Calculated properties

Compound & Symmetry & Functional & Computed E$_{gap}$ [eV] \\
\hline
Cd$_2$Rb$_3$Cl$_4$F$_3$ & Imm2 & HSE06 & 4.81 \\